Simulation summary

Within HSE06 (relaxed in HSE06), V_O in amorphous In-Ga-Zn-O (In:Ga:Zn = 1:1:2 at. ratio) (mean across samples) (remark: a learned potential made the glass; not checked against measurements) is found to have a percolation barrier for migration, referenced to the deepest site, charge +2 of 1.32 eV. W(NtBu)2(NMe2)2 adsorbed on amorphous InGaZnO4 with 6.9 OH per nm² (not dissociated, surface concentration 0.43E14 cm-2) was studied in HSE06-D3//r2SCAN+rVV10 (remark: not checked against measurements; partly dissociated, with a bond stretched by over 18%; one small patch, and a learned potential made the glass; the surface is metastable, as it has a lower form; a bond of the surface opens), where its adsorption energy E_ads (negative = exothermic) equals -2.12 eV. Within DFT-r2SCAN, an O atom (bonded to 1 In and 2 Ga; 3.03 Å from the defect) at interstitial H (charge +1; as a hydroxyl; nearest metals Ga at 2.4 Å, In at 2.4 Å, Zn at 2.5 Å, Ga at 2.6 Å and Ga at 2.9 Å) in amorphous In-Ga-Zn oxide (In:Ga:Zn = 2:3:1) (remark: such values missed their lab check; a learned potential made the glass) is found to have a ¹⁷O C_Q of 5.80 MHz and an EFG asymmetry parameter η of 0.50. Within PBEsol ΔSCF on r2SCAN geometries, B(Si)-V(Si) in Si (charge +1, atom: Si with 1 B at 2.04 Å and 3 Si at 2.38 to 2.39 Å, 2.0 Å from the defect) (remark: such values missed their lab check; one k-point can split like atoms by about 0.3 eV; the frozen core may make Si's shifts 10 to 20% too large) is found to have a ΔBE(Si 2p) vs. defect-free bulk of 0.20 eV. Within HSE06 on r2SCAN geometries, a Zn atom (bonded to 3 O; 2.77 Å from the defect) at interstitial H (charge +1; as a hydroxyl; nearest metals Zn at 2.4 Å, Zn at 2.4 Å, Zn at 2.6 Å, Zn at 2.8 Å and Zn at 2.8 Å) in amorphous Ga-Zn oxide (Ga:Zn = 1:5) (remark: such values missed their lab check; a learned potential made the glass; includes a lasting rearrangement of the glass) is found to have a zinc-67 quadrupolar coupling C_Q of 56.0 MHz. the aqueous cleavage of the Si-N bond of Si(OH)2-NH in the ring Si(OH)2NH(SiH2NH)2 (a cluster model of silicon nitride) by acid hydrolysis with H3O⁺ (3 further explicit waters, etchant at 1 mol/L, associative path) was studied in ωB97M-V/SMD//B3LYP-D4 (remark: this method missed its lab check), where its ΔG(separated reactants → reactant complex) at 25 °C equals 16.6 kJ mol⁻¹, its Gibbs free energy of the first transition state (Si-O bond formation) relative to the separated reactants at 25 °C equals 31.8 kJ mol⁻¹, its free-energy difference at 25 °C (first intermediate, an adduct, minus separated reactants) equals 21.5 kJ mol⁻¹, its Gibbs free energy of the second intermediate (adduct) relative to the separated reactants at 25 °C equals 44.9 kJ mol⁻¹ and its G_rel of the product complex (25 °C, reference: infinitely separated reactants) equals -47.7 kJ mol⁻¹. A Zn atom (bonded to 4 O; to 5 O without the defect; 1.81 Å from the defect) at an O vacancy (charge 0; the missing O was bonded to 1 In, 1 Ga and 1 Zn; nearest metals Ga at 1.6 Å, Zn at 1.8 Å, In at 2.0 Å, Zn at 3.4 Å and Ga at 3.5 Å) in amorphous oxide with a metal composition of In:Ga:Zn = 1:2:1 was studied in HSE06 on r2SCAN geometries (remark: such values missed their lab check; a learned potential made the glass), where its zinc-67 quadrupolar coupling C_Q equals 6.8 MHz. gaseous Ni(NH2)2 (name: diamidonickel) was studied in ωB97X-D3(BJ), where its zero point energy (ZPE) equals 1.358 eV, its lowest harmonic frequency equals 145 cm⁻¹ and its max. harmonic vib. freq. equals 3673 cm⁻¹. Within DFT-PBEsol, the step along [1-10] on the (110) surface of Ta (Im-3m) (unreconstructed, one layer high, from the vicinal (7 7 -2) surface with terraces 11.5 Å wide, for the Ta atom with 11 neighbours within 3.41 Å) is found to have an outward relaxation perpendicular to the vicinal surface relative to the bulk-terminated position of -0.01 Å, an average bond length change relative to bulk of -0.6 % and a centre of gravity of the occupied d states referenced to the Fermi energy of -1.59 eV. V_O in amorphous In-Ga-Zn-O (In:Ga:Zn = 2:1:3 at. ratio) (EF at CBM, ½O2 as reference state, 162-atom structure no. 7) was studied in HISS (remark: a learned potential made the glass; not checked against measurements), where its formation energy of the most favorable site in the +2 charge state equals 3.45 eV and its formation energy of the most favorable site in the 0 charge state equals 2.99 eV. Within HSE06 ΔSCF on r2SCAN+rVV10 geometries, a C atom (in C4H10N; bonded to 2 H, N and C; one of 2 alike) of reacted SiH2(NEt2)2 (split into C4H12NSi (on O) and C4H10N (on Si)) on dehydrated a-SiO2 surface carrying free OH groups (1.4 per nm²) alongside strained, exposed Si atoms (coverage = 0.69/nm2) (remark: its lab check passed, but had no case like this; one small patch, and a learned potential made the glass; the surface is metastable, as it has a lower form; other products may be lower) is found to have an EB(C 1s) (adsorbate-free surface E_vac = 0, calibrated to one experimental line) of 291.25 eV. a free-standing HfO2 slab (parent phase: polar orthorhombic Pca21, orientation: (010), cation layers: 6) (c as the polar axis, uptake of 2 H2O per surface in a 26 Å² cell) was studied in one-shot HSE06 on r2SCAN+rVV10 orbitals and geometries (remark: the same calculation in r2SCAN+rVV10 missed its lab check), where its E_surf (mean of both faces, relative to the crystal and free H2O at 0 K) equals -0.1 J m⁻² and its integral adsorption energy per H2O, starting from the uncovered film (negative for exothermic uptake) equals -1.643 eV. Within r2SCAN+rVV10, initially pristine α-Al2O3(0001) with HF adsorbed at 0.7 nm⁻² (A = 1.37 nm² per surface cell) (remark: from a provisional projection) is found to have a pre-modification mean ICOHP of the back bonds to O that survive, at surface Al that becomes bonded to 1 added F of -6.94 eV and a post-modification mean ICOHP of surviving back bonds to O at surface Al bonded to 1 added F of -5.68 eV. a shorted capacitor of tetragonal (P4mm) BaTiO3 (001) between Co-ended CoAl(001) electrodes (16 cation planes thick, ending in TiO2 below and BaO above, CsCl-type CoAl strained to fit the film, abrupt single-domain model, polarized toward the top interface, at the interface that the polarization points away from) was studied in r2SCAN+rVV10 (remark: not checked against measurements), where its 2D density of O(film)···Co(electrode) close contacts equals 12.7 per nm², its shortest distance from a film oxygen atom to an electrode cobalt atom equals 1.87 Å, its average O(film)–Co(electrode) bond length equals 1.87 Å, its 2D density of Ti(film)···Co(electrode) close contacts equals 25.4 per nm², its shortest distance from a film titanium atom to an electrode cobalt atom equals 2.78 Å and its average Ti(film)–Co(electrode) bond length equals 2.78 Å. Within HSE06 on r2SCAN+rVV10 geometries, wurtzite Al0.75Sc0.25N with O on 6.25% of the anion sites and compensating vacancies on 2.08% of the cation sites (stress-free, one quasi-random Al35Sc12N45O3 cell) (remark: this method missed its lab check) is found to have a computed bandgap energy (counting any defect levels) of 4.6 eV. The etch step (*GeH)(*Si)2SiF + HF(g) + H2O(g) → (*GeH)(*Si)SiF2 + *SiH + H2O(g) (HF breaking the Si-Si back bond, with H2O as the proton's relay) on (2×1)-reconstructed Si0.5Ge0.5(100) surface with each dimer atom terminated by one hydrogen atom (reactant geometry at Si: r(Si–F) = 1.62, r(Si–Si) = 2.35 and 2.36, r(Si–Ge) = 2.46 Å, scissile bond 2.36 Å, A_cell = 1.22 nm²) was studied in r2SCAN+rVV10 (remark: one random arrangement of the alloy), where its newly formed Si–F bond distance in the product state equals 1.60 Å and its newly formed Si–H bond distance in the product state equals 1.49 Å. Within DFT-HSE06, S(F) in rhombohedral YOF (#166) (remark: an unsure finite-size correction; the host's gap may be too narrow; not checked against measurements) is found to have an ε(5+/+) − Ev of 2.06 eV and an Ec − ε(5+/+) of 4.57 eV. the reaction C2H5* → CH3* + CH2* on Si-terminated C54-TiSi2(111) was studied in harmonic transition-state theory on rev-vdW-DF2 (remark: this method missed its lab check on barriers), where its log₁₀ of the forward rate constant kf (s⁻¹) at 200 °C equals -6.1, its log₁₀ of the forward rate constant kf (s⁻¹) at 300 °C equals -2.7, its log₁₀ of the forward rate constant kf (s⁻¹) at 400 °C equals -0.3 and its log10 of the site-normalized backward rate constant in s⁻¹ at unit coverages, 300 °C equals -0.7. Within r2SCAN+rVV10//rev-vdW-DF2, splitting of chemisorbed Si3H8 into adsorbed SiH3SiHSiH3 and a hydrogen adatom on Si-terminated WSi2(112) with the tetragonal structure (remark: not checked against measurements) is found to have a reaction energy E_rxn, non-interacting separate adsorbates of -1.50 eV. Within DFT-r2SCAN, an In atom (bonded to 6 O; 3.77 Å from the defect) at an O vacancy (charge 0; the missing O was bonded to 2 In and 2 Ga; nearest metals In at 1.9 Å, Ga at 2.2 Å, In at 2.3 Å, Ga at 2.4 Å and In at 2.9 Å) in amorphous oxide with a metal composition of In:Ga:Zn = 3:2:1 (remark: such values missed their lab check, which had only other elements; a learned potential made the glass) is found to have a ¹¹⁵In quadrupole coupling C_Q (eQV_zz/h) of 250 MHz and an EFG asymmetry parameter η of 0.60. Within r2SCAN + T-matrix and Boltzmann transport, Nb(C) in 3C-SiC (#216) (q = +3, Nb relaxed off-site to a vacancy–interstitial-like geometry, no electron–phonon scattering, defect density 1e20 cm⁻³) (remark: this method missed its lab check on dopants that give free carriers) is found to have a ⟨τph-def⁻¹⟩ at 2 THz (mass difference only) of 0.66 ns⁻¹, a ⟨τph-def⁻¹⟩ at 3 THz (mass difference only) of 4.8 ns⁻¹, a ⟨τph-def⁻¹⟩ at 4 THz (mass difference only) of 28 ns⁻¹, a ⟨τph-def⁻¹⟩ at 6 THz (mass difference only) of 350 ns⁻¹, a ⟨τph-def⁻¹⟩ at 8 THz (mass difference only) of 98 ns⁻¹ and a ⟨τph-def⁻¹⟩ at 12 THz (mass difference only) of 68 ns⁻¹. Within r2SCAN + defect scattering theory, interstitial P in CoSi2 (Fm-3m) (remark: not checked against measurements; a host atom left its site as it relaxed) is found to have a residual resistivity increase per at.% of defects, dilute limit of 13.8 μΩ cm per at.%. Within r2SCAN-D4/SMD//B3LYP-D4, the reaction of Hf(OH)3-NH2 (a model cluster for the oxidized hafnium nitride surface) with H2O2 in water that breaks the Hf–N bond without O–O cleavage (1 M etchant, 3 more waters treated explicitly, bond from the metal to the incoming group forms first) (remark: this method missed its lab check; includes the metal's uptake of water; the metal may hold too few waters) is found to have a ΔG(separated reactants → reactant complex) at 25 °C of -131.2 kJ mol⁻¹, a Gibbs free energy of the first transition state (Hf-O bond formation) relative to the separated reactants at 25 °C of -95.0 kJ mol⁻¹, a free energy of intermediate 1 (bond not yet cleaved, new ligand other than water bound to the metal) at 25 °C with respect to the separated reactants of -116.5 kJ mol⁻¹, a TS2 free energy vs. free reactants (2 H transfers, 25 °C) of -105.1 kJ mol⁻¹, a Gibbs energy of the 2nd intermediate with respect to the infinitely separated reactants at 25 °C (bond retained, new group other than water coordinated to the metal) of -139.2 kJ mol⁻¹ and a relative Gibbs energy of transition state 3 (Hf-O formation and 2 H transfers, separated reactants = 0, 25 °C) of -134.7 kJ mol⁻¹. Within r2SCAN+rVV10, defective SrTiO3 in the perovskite structure with 1 O vacancy and 1 Ti-site Zn per 8 f.u. (lowest-energy configuration found, zero stress, space group P1, pseudocubic axes with a ≤ b ≤ c) (remark: not checked against measurements; its symmetry isn't settled) is found to have a lattice parameter a of 3.889 Å, a b-axis length of 3.903 Å, a c-axis length of 3.910 Å, a unit-cell volume per formula unit (V/Z) of 59.35 Å³ and an avg. ∠M–X–M (X = anion linking MX₆ octahedra) of 173.0 deg.